{"formula": "Sr6RhPt", "sg": "Amm2, No. 38", "xc": "r2SCAN+rVV10", "stiffness coefficient c44 [GPa]": 14.5, "stiffness coefficient c55 [GPa]": 8.8, "stiffness coefficient c66 [GPa]": 15.2}
{"formula": "Yb2CdGe2", "sg": "P4/mbm, No. 127", "xc": "r2SCAN meta-GGA", "stiffness coefficient c11 [GPa]": 94.3, "stiffness coefficient c12 [GPa]": 44.5, "stiffness coefficient c13 [GPa]": 47.0, "stiffness coefficient c33 [GPa]": 95.0, "stiffness coefficient c44 [GPa]": 57.2, "stiffness coefficient c66 [GPa]": 50.1}
{"formula": "Mn", "sg": "Cmcm, No. 63", "xc": "r2SCAN meta-GGA", "stiffness coefficient c44 [GPa]": 55.9, "stiffness coefficient c55 [GPa]": 19.4, "stiffness coefficient c66 [GPa]": 18.3}
{"formula": "NbCuZnIn", "sg": "Pmmm, No. 47", "xc": "r2SCAN meta-GGA", "stiffness coefficient c11 [GPa]": 185, "stiffness coefficient c12 [GPa]": 103, "stiffness coefficient c13 [GPa]": 94.6, "stiffness coefficient c22 [GPa]": 212, "stiffness coefficient c23 [GPa]": 102, "stiffness coefficient c33 [GPa]": 214}
{"formula": "Pb2CrF7", "sg": "P21/c", "xc": "r2SCAN+U", "stiffness coefficient c44 [GPa]": 26.6, "stiffness coefficient c55 [GPa]": 28.3, "stiffness coefficient c66 [GPa]": 14.9, "stiffness coefficient c15 [GPa]": 13.9, "stiffness coefficient c25 [GPa]": -4.9, "stiffness coefficient c35 [GPa]": 5.0}
{"formula": "C6H10CoO6", "sg": "C2/c, No. 15", "xc": "r2SCAN+U+rVV10", "stiffness coefficient c46 [GPa]": -1.0}
{"formula": "La2PtAg", "sg": "P21/m, No. 11", "xc": "r2SCAN meta-GGA", "stiffness coefficient c44 [GPa]": 16.5, "stiffness coefficient c55 [GPa]": 11.2, "stiffness coefficient c66 [GPa]": 22.5, "stiffness coefficient c15 [GPa]": 4.1, "stiffness coefficient c25 [GPa]": 6.0, "stiffness coefficient c35 [GPa]": -3.1}
{"formula": "SiP2Se6", "sg": "R3", "xc": "r2SCAN+rVV10", "stiffness coefficient c15 [GPa]": 1.8}
{"formula": "Dy3InS6", "sg": "Pnnm, No. 58", "xc": "r2SCAN meta-GGA", "stiffness coefficient c11 [GPa]": 131, "stiffness coefficient c12 [GPa]": 70.4, "stiffness coefficient c13 [GPa]": 50.7, "stiffness coefficient c22 [GPa]": 152, "stiffness coefficient c23 [GPa]": 53.1, "stiffness coefficient c33 [GPa]": 160}
{"formula": "BaGa2As2", "sg": "P21/c, No. 14", "xc": "r2SCAN+rVV10", "stiffness coefficient c44 [GPa]": 43.5, "stiffness coefficient c55 [GPa]": 38.8, "stiffness coefficient c66 [GPa]": 27.0, "stiffness coefficient c15 [GPa]": -22.9, "stiffness coefficient c25 [GPa]": 10.6, "stiffness coefficient c35 [GPa]": -4.0}
{"formula": "SrNi2GeAs", "sg": "I4mm", "xc": "r2SCAN meta-GGA", "stiffness coefficient c11 [GPa]": 178, "stiffness coefficient c12 [GPa]": 37.3, "stiffness coefficient c13 [GPa]": 48.4, "stiffness coefficient c33 [GPa]": 81.3, "stiffness coefficient c44 [GPa]": 38.0, "stiffness coefficient c66 [GPa]": 29.6}
{"formula": "Ti4C2SbS", "sg": "P-6m2", "xc": "r2SCAN meta-GGA", "stiffness coefficient c11 [GPa]": 268, "stiffness coefficient c12 [GPa]": 125, "stiffness coefficient c13 [GPa]": 95.3, "stiffness coefficient c33 [GPa]": 302, "stiffness coefficient c44 [GPa]": 116}
{"formula": "AuBi3", "sg": "P21/m", "xc": "r2SCAN+rVV10", "stiffness coefficient c44 [GPa]": 32.3, "stiffness coefficient c55 [GPa]": 14.9, "stiffness coefficient c66 [GPa]": 13.7, "stiffness coefficient c15 [GPa]": 0.2, "stiffness coefficient c25 [GPa]": -0.2, "stiffness coefficient c35 [GPa]": 1.9}
{"formula": "Sr6PN2F3", "sg": "C2/m, No. 12", "xc": "r2SCAN meta-GGA", "stiffness coefficient c11 [GPa]": 112, "stiffness coefficient c12 [GPa]": 24.2, "stiffness coefficient c13 [GPa]": 26.1, "stiffness coefficient c22 [GPa]": 77.7, "stiffness coefficient c23 [GPa]": 14.5, "stiffness coefficient c33 [GPa]": 65.5}
{"formula": "Ba2Ir3", "sg": "Cmce, No. 64", "xc": "r2SCAN meta-GGA", "stiffness coefficient c11 [GPa]": 158, "stiffness coefficient c12 [GPa]": 55.0, "stiffness coefficient c13 [GPa]": 84.2, "stiffness coefficient c22 [GPa]": 84.1, "stiffness coefficient c23 [GPa]": 50.1, "stiffness coefficient c33 [GPa]": 126}
{"formula": "Au6Ga", "sg": "R-3, No. 148", "xc": "r2SCAN meta-GGA", "remark": "elastically unstable", "stiffness coefficient c15 [GPa]": -9.4}